Simulation summary

When DyPd2Ga (space group Pnma) is calculated with r²SCAN, the Bader partial charge averaged over Dy sites is 1.65 e, the Bader partial charge averaged over Pd sites is -0.89 e and the Bader partial charge averaged over Ga sites is 0.13 e.

When LiHgCl₃ (space group Cmc2₁, orthorhombic) is calculated with r2SCAN+rVV10, the Bader partial charge averaged over Li sites is 0.91 e, the Bader partial charge averaged over Hg sites is 0.93 e and the Bader partial charge averaged over Cl sites is -0.61 e.

We ran r²SCAN on Sr₃ZnRhO₆ (space group R3̄c, rhombohedral) and found that its Bader partial charge averaged over Sr sites is 1.59 e, its Bader partial charge averaged over Zn sites is 1.27 e, its Bader partial charge averaged over Rh sites is 1.49 e and its Bader partial charge averaged over O sites is -1.25 e.

We ran r²SCAN on Mg14ZnAl (space group P4/mmm) and found that its Bader partial charge averaged over Mg sites is 0.52 e, its Bader partial charge averaged over Zn sites is -3.20 e and its Bader partial charge averaged over Al sites is -4.12 e.

We ran r²SCAN on TiV₃Zn₂C₂ (space group P3m1, trigonal) and found that its Bader partial charge averaged over Ti sites is 1.43 e, its Bader partial charge averaged over V sites is 1.21 e, its Bader partial charge averaged over Zn sites is -0.64 e and its Bader partial charge averaged over C sites is -1.89 e.

When Sr₆YGa(BO₃)₆ (space group R3̄, rhombohedral) is calculated with r²SCAN, the Bader partial charge averaged over Sr sites is 1.66 e, the Bader partial charge averaged over Y sites is 2.29 e, the Bader partial charge averaged over Ga sites is 2.05 e, the Bader partial charge averaged over B sites is 2.39 e and the Bader partial charge averaged over O sites is -1.59 e.

We ran r²SCAN on Rb₂KZn₂F₇ (space group I4/mmm, tetragonal) and found that its Bader partial charge averaged over Rb sites is 0.90 e, its Bader partial charge averaged over K sites is 0.90 e, its Bader partial charge averaged over Zn sites is 1.51 e and its Bader partial charge averaged over F sites is -0.81 e.

We ran r²SCAN on Ba₇TiN₆ (space group Pbcn, orthorhombic) and found that its Bader partial charge averaged over Ba sites is 1.27 e, its Bader partial charge averaged over Ti sites is 1.89 e and its Bader partial charge averaged over N sites is -1.80 e.

When YPdPtAu (space group Pmmm, orthorhombic) is calculated with r²SCAN, the Bader partial charge averaged over Y sites is 1.80 e, the Bader partial charge averaged over Pd sites is -0.40 e, the Bader partial charge averaged over Pt sites is -0.81 e and the Bader partial charge averaged over Au sites is -0.59 e.

We ran r²SCAN on Ni₂PtGe (space group I4/mcm, tetragonal) and found that its Bader partial charge averaged over Ni sites is 0.12 e, its Bader partial charge averaged over Pt sites is -0.75 e and its Bader partial charge averaged over Ge sites is 0.51 e.

We ran r2SCAN+rVV10 on CsSb₂ (space group C2/m, monoclinic) and found that its Bader partial charge averaged over Cs sites is 0.73 e and its Bader partial charge averaged over Sb sites is -0.36 e.

We ran r2SCAN+rVV10 on Bi(NO3)3 (space group P21/c) and found that its Bader partial charge averaged over Bi sites is 2.13 e, its Bader partial charge averaged over N sites is 0.89 e and its Bader partial charge averaged over O sites is -0.53 e.

We ran r²SCAN on Zr₆GaBi₂ (space group P6̄2m, hexagonal) and found that its Bader partial charge averaged over Zr sites is 0.91 e, its Bader partial charge averaged over Ga sites is -1.96 e and its Bader partial charge averaged over Bi sites is -1.74 e.

When Na₃Gd(CO₃)₃ (space group Ama2, orthorhombic) is calculated with r²SCAN, the Bader partial charge averaged over Na sites is 0.90 e, the Bader partial charge averaged over Gd sites is 2.25 e, the Bader partial charge averaged over C sites is 2.36 e and the Bader partial charge averaged over O sites is -1.34 e.

When (NH₄)₂ReCl₆ (space group Fm3̄m, cubic) is calculated with r2SCAN+rVV10, the Bader partial charge averaged over N sites is -1.13 e, the Bader partial charge averaged over H sites is 0.49 e, the Bader partial charge averaged over Re sites is 1.83 e and the Bader partial charge averaged over Cl sites is -0.59 e.

When Ce₅Mg₄₁ (space group I4/m, tetragonal) is calculated with r²SCAN, the Bader partial charge averaged over Ce sites is 0.99 e and the Bader partial charge averaged over Mg sites is -0.05 e.